First-principles data

Q: What does PBEsol give for monoclinic O5Sc6 (C2/m, no. 12)?
A: The density of states within about 0.4 eV of the Fermi energy is 0.464 states/eV per atom.

Q: What does rev-vdW-DF2 give for rhombohedral AsF6Ge6NO8 (R3, no. 146) (remark: doubtful: the cell and its end members may not have kept one structure)?
A: The energy of mixing ΔE_mix (reference states: Ge3NO4F3 and Ge3AsO4F3, both in space group R3) is -4.664 meV per atom.

Task: estimate the HSE06 result for the (100) surface of Mg2MnSe3 (Imm2) (8.4 Å film) (remark: not the ground state).
Answer: valence band maximum below the vacuum level 6.36 eV

Task: estimate the PBEsol result for monoclinic Ba2Li3N4Ta (C2/c, no. 15).
Answer: mean atomic volume 15.0 A^3/atom

Q: What does r²SCAN+rVV10 give for rhombohedral CoMoRuSi3 (R3m, no. 160)?
A: The density of states within about 0.4 eV of the Fermi energy is 0.332 states/eV per atom.

Task: estimate the HSE12 result for a slab cut parallel to the (110) plane of Cd2Se3Zn (~8 Å thick ({21-30} of the parent hexagonal lattice), outermost Se replaced by Te).
Answer: calculated E_g (direct) 2.899 eV

Task: estimate the r2SCAN result for RhPd4Pt4 (Cm).
Answer: density of states within about 0.4 eV of the Fermi energy 1.599 states/eV per atom and energy of mixing ΔE_mix (reference states: RhPt8 and RhPd8, both in space group I4/mmm) -23.15 meV per atom

Task: estimate the PET-OMat-S (machine-learned potential) result for substitutional Cd on the In site in cubic InOSr3 (Pm-3m, no. 221) (1 of 8 replaced).
Answer: energy of substitution 0.54 eV

Q: What does LDA give for the (001) facet of orthorhombic IrO3Sr (thickness t = 8.3 Å)?
A: The density of states within about 0.2 eV of the Fermi energy is 0.724 states/eV per atom.

Task: estimate the PET-MAD-S 1.6 (machine-learned potential) result for triclinic AgAs8Au3In4 (P-1, no. 2) (remark: doubtful: it relaxed to a cell whose proportions differ from the given one's by over 8%).
Answer: mean atomic volume 22.7 A^3/atom

Q: What does GAM give for SrSiVBiO8 (P3)?
A: The mean atomic volume is 14.3 A^3/atom.

Q: What does r²SCAN+SOC give for a neutral Au-site vacancy in tetragonal AuBa2 (I4/mcm, no. 140) (supercell size: 24 atoms)?
A: The density of states within about 0.4 eV of the Fermi energy is 0.962 states/eV per atom.